Calculated properties

Hf3ZrO8 [Amm2] (+3% uniaxial strain along [001], other dimensions held) was studied in PBEsol, where its lowest zone-center optical phonon frequency (negative if imaginary) equals 56.09 cm-1, its relative permittivity ε_r (electronic contribution, averaged over directions) equals 5.185 and its long-wavelength refractive index n_∞ averaged over polarisation directions equals 2.277.
Within mBJ, ordered Ba₁.₅Sr₀.₅ZrO₄ [No. 38] (+3% uniaxial strain along [001], other dimensions held) (remark: doubtful) is found to have a m_e* of 0.65 mₑ.
B82 Ni₂In (at 3 GPa) was studied in PBEsol, where its computed energy band gap equals 0.00 eV.
InAlO₃ [No. 155] was studied in SCAN, where its computed energy band gap equals 2.88 eV.
LaNbO₄ [No. 115] (on the lattice of YNbO4) was studied in PBEsol, where its hole effective mass (harmonic mean over directions) equals 1.173 mₑ.
Within rigid-ion Morse (force field), ordered Sn₀.₅Si₀.₅O₂ [No. 150] is found to have a lowest zone-center optical phonon frequency (negative if imaginary) of -49.27 cm-1.
A sheet of PdPtSe2S2 was studied in PBEsol, where its lowest zone-center optical phonon frequency (negative if imaginary) equals 92.34 cm-1.
Within LDA, WC [No. 186] is found to have a density of electronic states g(E) within roughly 0.2 eV on either side of the Fermi level of 0.254 states/eV per atom and an avg. Fermi velocity v_F of 3.352 10⁵ m/s.